DFT results

Calculations on the neutral point defect V(Pt) (next to 8 Ni and 4 Pt) in Fe₂Pt₅Ni₅ [C2/m] (calculated in a cell of 36 atoms) with SOGGA yield a density of states N(E) averaged over approximately EF ± 0.4 eV of 1.215 states/eV per atom, a spin polarization around the Fermi energy of -39.03 %, a total spin moment ms of the cell of 32.96 μB and a largest single-site spin moment (m_max) of 3.008 μB.